formula	system	theory	remark	ΔG⦵ at 25 °C [kJ mol⁻¹]
aqueous conversion of [Ta(C5H8NO4)(OH)4(H2O)] (octahedral, singlet, ligand bound by 1 carboxyl O, protonated at amine N) to [Ta(C5H8NO4)(OH)4] (octahedral, singlet, ligand bound by 2 carboxyl O, protonated at amine N)	balanced by liquid water; ligand, in any protonation state: L-glutamate	ωB97M-V/SMD//B3LYP-D4 with no outer waters	not checked against measurements	-19.6
aqueous conversion of [Mo(C2H5O7P2)(OH)(H2O)3]⁻ (octahedral, quartet, ligand bound by 2 phosphoryl O, protonated at alcohol O and phosphoryl O) to [Mo(C2H4O7P2)(H2O)3]⁻ (octahedral, quartet, ligand bound by 1 alcohol O and 2 phosphoryl O, protonated at phosphoryl O)	balanced by liquid water; ligand, in any protonation state: 1-hydroxyethane-1,1-diphosphonate	PBE0-D3(BJ)/SMD//B3LYP-D4 with no outer waters	not checked against measurements	6.9
the aqueous conversion of [WO2(H2SiO4)(H3SiO4)(OH)(H2O)]²⁻ (distorted octahedral, singlet, ligand bound by 2 O, protonated at O ×5) to [WO2(H2SiO4)(H3SiO4)(OH)]²⁻ (octahedral, singlet, ligand bound by 3 O, protonated at O ×5)	balanced by liquid water; ligand, in any protonation state: silicate	PBE0-D3(BJ)/SMD//B3LYP-D4 with no outer waters	not checked against measurements	-1.2
aqueous conversion of [Cr(C2H5O7P2)(OH)(H2O)3]⁻ (octahedral, quartet, ligand bound by 2 phosphoryl O, protonated at alcohol O and phosphoryl O) to [Cr(C2H4O7P2)(H2O)3]⁻ (octahedral, quartet, ligand bound by 1 alcohol O and 2 phosphoryl O, protonated at phosphoryl O)	balanced by liquid water; ligand, in any protonation state: 1-hydroxyethane-1,1-diphosphonate	r²SCAN-D4/SMD//B3LYP-D4 with no outer waters	not checked against measurements	7.7
the aqueous conversion of [Hg(C2H7NO)(OH)]⁺ (T-shaped, singlet, ligand bound by 1 alcohol OH and 1 amine N, protonated at coordinated alcohol O) to [Hg(C2H7NO)(OH)(H2O)]⁺ (T-shaped, singlet, ligand bound by 1 amine N, protonated at alcohol O)	balanced by liquid water; ligand, in any protonation state: ethanolamine	ωB97M-V/SMD//B3LYP-D4 with 12 explicit outer waters and a learned potential's vibrations	not checked against measurements; unsure by about 10 kJ/mol	4.0
aqueous conversion of [Zr(C2H4NO2)(OH)(H2O)4]²⁺ (pentagonal bipyramidal, singlet, ligand bound by 1 O on N and 1 carbonyl O, protonated at amide N) to [Zr(C2H4NO2)(OH)(H2O)5]²⁺ (dodecahedral, singlet, ligand bound by 1 O on N and 1 carbonyl O, protonated at amide N)	balanced by liquid water; ligand, in any protonation state: acetohydroxamate	PBE0-D3(BJ)/SMD//B3LYP-D4 with no outer waters	not checked against measurements	25.9
the aqueous conversion of [TiF3(OH)(H2O)2]⁻ (octahedral, doublet) to [TiF3(OH)(H2O)]⁻ (trigonal bipyramidal, doublet)	balanced by liquid water	PBE0-D3(BJ)/SMD//B3LYP-D4 with no outer waters	not checked against measurements	0.4
aqueous conversion of [Sn(C6H4O2)2(H2O)2] (distorted octahedral, singlet, ligand bound by 4 phenolic O) to [Sn(C6H4O2)(C6H5O2)(OH)(H2O)2] (octahedral, singlet, ligand bound by 3 phenolic O, protonated at phenolic O)	balanced by liquid water; ligand, in any protonation state: catecholate	PBE0-D3(BJ)/SMD//B3LYP-D4 with no outer waters	not checked against measurements	15.6
aqueous conversion of [Ca(C2O4)(OH)(H2O)6]⁻ (distorted dodecahedral, singlet, ligand bound by 1 carboxyl O) to [Ca(C2O4)(OH)(H2O)4]⁻ (capped trigonal prismatic, singlet, ligand bound by 2 carboxyl O)	balanced by liquid water; ligand, in any protonation state: oxalate	ωB97M-V/SMD//B3LYP-D4 with no outer waters	not checked against measurements	-23.4
aqueous conversion of [Ce(C2H5O7P2)(H2O)6] (dodecahedral, doublet, ligand bound by 2 phosphoryl O, protonated at alcohol O and phosphoryl O) to [Ce(C2H5O7P2)(H2O)7] (capped square antiprismatic, doublet, ligand bound by 2 phosphoryl O, protonated at alcohol O and phosphoryl O)	balanced by liquid water; ligand, in any protonation state: 1-hydroxyethane-1,1-diphosphonate	LC-ωPBE-D3(BJ)/SMD//B3LYP-D4 with no outer waters	not checked against measurements	23.0
the aqueous conversion of [Ga(CH2N5)(CH3N5)(OH)2(H2O)] (trigonal bipyramidal, singlet, ligand bound by 2 ring N, protonated at ring N) to [Ga(CH2N5)(CH3N5)(OH)2] (tetrahedral, singlet, ligand bound by 2 ring N, protonated at ring N)	balanced by liquid water; ligand, in any protonation state: 5-aminotetrazolate	r²SCAN-D4/SMD//B3LYP-D4 with no outer waters	not checked against measurements	-6.1
aqueous conversion of [Cd(SO4)2(H2O)4]²⁻ (octahedral, singlet, ligand bound by 2 sulfuryl O) to [Cd(SO4)2(H2O)3]²⁻ (octahedral, singlet, ligand bound by 3 sulfuryl O)	balanced by liquid water; ligand, in any protonation state: sulfate	ωB97M-V/SMD//B3LYP-D4 with no outer waters	not checked against measurements	6.1